First-principles data

Compound; Symmetry; Case; Theory; Bulk modulus [GPa]
K5AuAs2; R-3m; -; MACE-MPA-0 (machine-learned potential); 18
CdGaAsSe; R3m; on the lattice of CdGaSbSe; PET-OMat-S (machine-learned potential); 27
hexagonal Pd₂B; P6₃/mmc; -; DFT-PBEsol; 197
Ti5NbC3; P31m; -; PET-OMAD-S (machine-learned potential); 143
tetragonal Au₄Ni; I4/mmm; -; DFT-PBEsol; 182
rhombohedral HfGaAlMgO₆; R3; -; DFT (r2SCAN); 199
orthorhombic LaGe; Cmcm; -; hybrid DFT (HSE06); 69
tetragonal Ni₄Pd₃Pt; I4/mmm; -; DFT-PBEsol; 221
tetragonal CrSeO₆; P4/mmm; -; CHGNet 0.3.0 (machine-learned potential); 103
Ga4TeSeS2; P1; -; SevenNet-0+D3(BJ) (machine-learned potential); 25
orthorhombic Ni₄RuPt₃; Pmm2; -; DFT-PBEsol; 260
YSbO4; I41/amd; -; MACE-MPA-0 (machine-learned potential); 117
trigonal Ba₃SSe₂; P3̄m1; -; MACE-MPA-0 (machine-learned potential); 43
Hf3NbN; Pm-3m; -; DFT-PBEsol; 177
CsLi2Cl3; P-4m2; -; AM05; 19
monoclinic Nb₅Ta₂; C2/m; -; SevenNet-0 (machine-learned potential); 179
NbCu2; Fd-3m; -; hybrid DFT (HSE06); 160
rhombohedral Mo₂WV₂; R3̄m; -; PET-OMat-S (machine-learned potential); 234
CaBi2S4; R-3m; -; PET-MAD-S 1.6+D3(BJ) (machine-learned potential); 39
hexagonal AlPtV; P6₃/mmc; at the lattice parameters of MnPtAl; DFT-PBEsol; 201
KLaCl4; P4/mmm; on the lattice of KLaBr4; DFT (r2SCAN); 13
Cu5Si; Amm2; -; PET-MAD-S 1.6 (machine-learned potential); 143
1T-Sc₂CCl₂; -; -; MACE-MPA-0+D3(BJ) (machine-learned potential); 55
rhombohedral ordered Al₀.₅In₀.₅S; R3m; -; PET-OMAD-S (machine-learned potential); 61
tetragonal ZrLi₄S₄; I4̄2m; -; SevenNet-0 (machine-learned potential); 24
orthorhombic Ni₂PtCo₂Fe₃; Fmmm; -; PET-OMat-S (machine-learned potential); 185
rhombohedral Cu₂Rh₇Sr₃; R3̄m; -; DFT-PBEsol; 135
hexagonal Au₂Ba; P6/mmm; -; DFT (r2SCAN); 51
rhombohedral NiMn₃Hf₂; R3̄m; -; PET-OMat-S (machine-learned potential); 189
rhombohedral ZnCuPdSr; R3m; -; MACE-MPA-0 (machine-learned potential); 42
trigonal GaIn₂La₃; P3̄m1; -; DFT-PBEsol; 55
MgZn3Se4; P-4m2; on the lattice of CdZn3Se4; BLYP; 43